DFT results

formula, space group, system, functional, remark, result
MoSSe, "P3m1, trigonal", on the lattice of HfSSe, DFT (LDA), -, average Fermi velocity 1.654 10⁵ m/s
α′-Ag3In, Pm-3m, "+1.6% biaxial strain in the (111) plane, other dimensions held", DFT-PBE, -, average Fermi velocity 11.64 10⁵ m/s; strain energy 4.504 meV/atom; mean in-plane stress σ∥ (positive = tensile) 2.359 GPa
Ag2InSn, "P4/mmm, tetragonal", +3% biaxial strain in the (001) plane, DFT-PBEsol, doubtful, average Fermi velocity 10.55 10⁵ m/s; strain energy 8.520 meV/atom
ordered In0.75Al0.25, "P-6m2, hexagonal", -, SCAN, doubtful, average Fermi velocity 10.56 10⁵ m/s